First-principles data

Within r²SCAN, K<sub>2</sub>HfO<sub>2</sub>(O<sub>2</sub>) (C2/c) is found to have a volume of 16.5 Å³/atom.